Calculated properties

Task: estimate the ωB97M(2)//PBE0-D3(BJ) result for the gas-phase reaction WCp2H2 → WCp2H + H (remark: not checked against measurements).
Answer: BDE at 298 K 318.4 kJ/mol

Q: What does PBE0-D3(BJ) give for the gas-phase reaction Sb(OMe)3 → Sb(OMe)2 + OMe (remark: not checked against measurements)?
A: The BDE at 298 K is 299.1 kJ/mol and the ΔS_rxn at 298 K and 1 bar is 171 J/(mol K).

Q: What does ωB97M-V//PBE0-D3(BJ) give for the gas-phase reaction Ti(NMe2)3(OtBu) → Ti(NMe2)3 + OtBu (remark: not checked against measurements; unsure, as CCSD(T) disagrees)?
A: The BDE at 298 K is 435.1 kJ/mol, the reaction Gibbs free energy at 298 K and 1 bar is 383 kJ/mol, the reaction Gibbs free energy at 500 K and 1 bar is 344 kJ/mol and the reaction Gibbs free energy at 700 K and 1 bar is 305 kJ/mol.

Task: estimate the ωB97M-V//PBE0-D3(BJ) result for the gas-phase reaction InCl2(NSi2H6) → InCl2 + NSi2H6 (NSi2H6: disilylamido) (remark: not checked against measurements).
Answer: BDE at 298 K 314.8 kJ/mol, reaction Gibbs free energy at 298 K and 1 bar 260 kJ/mol, reaction Gibbs free energy at 500 K and 1 bar 220 kJ/mol and reaction Gibbs free energy at 700 K and 1 bar 182 kJ/mol

Q: What does ωB97M(2)//PBE0-D3(BJ) give for the gas-phase reaction GeF4(NMe3) → GeF4 + NMe3 (remark: not checked against measurements)?
A: The BDE at 298 K is 93.6 kJ/mol.

Task: estimate the ωB97M(2)//PBE0-D3(BJ) result for the gas-phase reaction GeCl3(NHtBu) → GeCl3 + NHtBu (remark: not checked against measurements).
Answer: BDE at 298 K 342.6 kJ/mol

Task: estimate the r²SCAN-D4//PBE0-D3(BJ) result for the gas-phase reaction Fe(OAc)3 → Fe(OAc)2 + OAc (remark: not checked against measurements).
Answer: BDE at 298 K 305.3 kJ/mol

Q: What does PBE0-D3(BJ) give for the gas-phase reaction W(C2H4)(CO)5 → W(C2H4)(CO)4 + CO (remark: this method missed its lab check)?
A: The BDE at 298 K is 162.8 kJ/mol and the ΔS_rxn at 298 K and 1 bar is 156 J/(mol K).

Q: What does PBE0-D3(BJ) give for the gas-phase reaction LaCp2(NH2) → LaCp2 + NH2 (remark: not checked against measurements)?
A: The BDE at 298 K is 379.2 kJ/mol and the ΔS_rxn at 298 K and 1 bar is 122 J/(mol K).

Q: What does ωB97M(2)//PBE0-D3(BJ) give for the gas-phase reaction SnF4(thf) → SnF4 + THF (thf: tetrahydrofuran) (remark: not checked against measurements)?
A: The BDE at 298 K is 101.2 kJ/mol.

Task: estimate the ωB97M-V//PBE0-D3(BJ) result for the gas-phase reaction AlF3(OMe2) → AlF3 + Me2O (remark: this method missed its lab check).
Answer: BDE at 298 K 148.1 kJ/mol, reaction Gibbs free energy at 298 K and 1 bar 105 kJ/mol, reaction Gibbs free energy at 500 K and 1 bar 74 kJ/mol and reaction Gibbs free energy at 700 K and 1 bar 44 kJ/mol

Q: What does CCSD(T)//PBE0-D3(BJ) give for the gas-phase reaction SiH3(OSiH3) → SiH3 + OSiH3 (remark: not checked against measurements)?
A: The BDE at 298 K is 537.5 kJ/mol.

Q: What does ωB97M-V//PBE0-D3(BJ) give for the gas-phase reaction SiMe3(OtBu) → SiMe2(OtBu) + Me?
A: The BDE at 298 K is 397.7 kJ/mol, the reaction Gibbs free energy at 298 K and 1 bar is 347 kJ/mol, the reaction Gibbs free energy at 500 K and 1 bar is 313 kJ/mol and the reaction Gibbs free energy at 700 K and 1 bar is 279 kJ/mol.

Task: estimate the r²SCAN-D4//PBE0-D3(BJ) result for the gas-phase reaction GaCl2(OMe) → GaCl2 + OMe (remark: not checked against measurements).
Answer: BDE at 298 K 330.3 kJ/mol

Task: estimate the r²SCAN-D4//PBE0-D3(BJ) result for the gas-phase reaction BEt → B + Et (remark: not checked against measurements).
Answer: BDE at 298 K 344.6 kJ/mol

Q: What does CCSD(T)//PBE0-D3(BJ) give for the gas-phase reaction Mg(acac)2(AsH3) → Mg(acac)2 + AsH3 (acac: acetylacetonato) (remark: not checked against measurements; a ligand is only loosely held)?
A: The BDE at 298 K is 12.3 kJ/mol.

Q: What does PBE0-D3(BJ) give for the gas-phase reaction PFCl2 → PCl2 + F?
A: The BDE at 298 K is 468.7 kJ/mol and the ΔS_rxn at 298 K and 1 bar is 137 J/(mol K).

Task: estimate the ωB97M-V//PBE0-D3(BJ) result for the gas-phase reaction WF5(OtBu) → WF5 + OtBu (remark: not checked against measurements; unsure, as CCSD(T) disagrees).
Answer: BDE at 298 K 379.0 kJ/mol, reaction Gibbs free energy at 298 K and 1 bar 321 kJ/mol, reaction Gibbs free energy at 500 K and 1 bar 280 kJ/mol and reaction Gibbs free energy at 700 K and 1 bar 239 kJ/mol

Q: What does CCSD(T)//PBE0-D3(BJ) give for the gas-phase reaction Zn(NMe2)(OH) → Zn(OH) + NMe2 (remark: not checked against measurements)?
A: The BDE at 298 K is 300.5 kJ/mol.

Task: estimate the CCSD(T)//PBE0-D3(BJ) result for the gas-phase reaction SbBr → Sb + Br.
Answer: BDE at 298 K 242.3 kJ/mol

Q: What does CCSD(T)//PBE0-D3(BJ) give for the gas-phase reaction SiMe3(NHiPr) → SiMe3 + NHiPr (remark: not checked against measurements)?
A: The BDE at 298 K is 430.0 kJ/mol.

Q: What does ωB97M(2)//PBE0-D3(BJ) give for the gas-phase reaction Li(acac) → Li + acac (acac: acetylacetonato) (remark: not checked against measurements)?
A: The BDE at 298 K is 477.9 kJ/mol.

Q: What does PBE0-D3(BJ) give for the gas-phase reaction TiCl4(NH2Me) → TiCl4 + MeNH2 (remark: not checked against measurements)?
A: The BDE at 298 K is 79.4 kJ/mol and the ΔS_rxn at 298 K and 1 bar is 153 J/(mol K).

Q: What does CCSD(T)//PBE0-D3(BJ) give for the gas-phase reaction PH2(iPr) → PH2 + iPr?
A: The BDE at 298 K is 281.1 kJ/mol.

Task: estimate the PBE0-D3(BJ) result for the gas-phase reaction Ir(acac)(CO)2 → Ir(acac)(CO) + CO (acac: acetylacetonato) (remark: not checked against measurements).
Answer: BDE at 298 K 302.5 kJ/mol and ΔS_rxn at 298 K and 1 bar 164 J/(mol K)

Q: What does PBE0-D3(BJ) give for the gas-phase reaction CrF2 → CrF + F?
A: The BDE at 298 K is 482.7 kJ/mol and the ΔS_rxn at 298 K and 1 bar is 114 J/(mol K).

Task: estimate the CCSD(T)//PBE0-D3(BJ) result for the gas-phase reaction SnMe2(NH2)2 → SnMe(NH2)2 + Me.
Answer: BDE at 298 K 281.0 kJ/mol

Q: What does ωB97M-V//PBE0-D3(BJ) give for the gas-phase reaction TeI → Te + I (remark: spin-orbit coupling is treated only roughly)?
A: The BDE at 298 K is 166.0 kJ/mol, the reaction Gibbs free energy at 298 K and 1 bar is 139 kJ/mol, the reaction Gibbs free energy at 500 K and 1 bar is 120 kJ/mol and the reaction Gibbs free energy at 700 K and 1 bar is 101 kJ/mol.

Q: What does CCSD(T)//PBE0-D3(BJ) give for the gas-phase reaction In(NEtMe) → In + NEtMe (remark: not checked against measurements; spin-orbit coupling is treated only roughly)?
A: The BDE at 298 K is 246.7 kJ/mol.

Task: estimate the ωB97M(2)//PBE0-D3(BJ) result for the gas-phase reaction SnCl(NMe2)3 → Sn(NMe2)3 + Cl.
Answer: BDE at 298 K 376.1 kJ/mol

Q: What does r²SCAN-D4//PBE0-D3(BJ) give for the gas-phase reaction Ni(CO)3(py) → Ni(CO)3 + pyridine (py: pyridine) (remark: this method missed its lab check)?
A: The BDE at 298 K is 92.4 kJ/mol.

Task: estimate the CCSD(T)//PBE0-D3(BJ) result for the gas-phase reaction HfI3 → HfI2 + I (remark: not checked against measurements).
Answer: BDE at 298 K 346.7 kJ/mol